r2SCAN run on PtPb4 (Ccce, no. 68) finished: density of states within about 0.2 eV of the Fermi energy = 0.392 states/eV per atom